Computed values

* orthorhombic YTiO3, Sc dopant on an Y site, 1 of 8 replaced: r2SCAN energy of substitution 0.66 eV
* AlB2-type scandium diboride in P6/mmm, N dopant on a B site, 1 of 16 replaced: MACE-MPA-0 (machine-learned potential) energy of substitution 1.08 eV
* 2H-niobium diselenide, S dopant on a Se site, 1 of 16 replaced: PET-OMat-S (machine-learned potential) (remark: doubtful: it includes the strain energy of another functional's geometry) energy of substitution -0.18 eV
* In4Ga4P3As5 in P3m1, Be dopant on a Ga site (site 3 of 4), 1 of 12 replaced: MACE-MPA-0+D3(BJ) (machine-learned potential) energy of substitution 0.60 eV